DFT results

formula & system & theory & remark & ⁶⁷Zn C_Q [MHz] \\
\hline
low-density a-InGaZnO₄ (ρ = 4.75 g/cm³) & Zn atom (bonded to 4 O at 1.91 to 2.09 Å), non-defective cell, melt-quench realization 7 & LAK on r2SCAN geometries & such values missed their lab check; a learned potential made the glass; the sign means little, as η is near 1 & 24.7 \\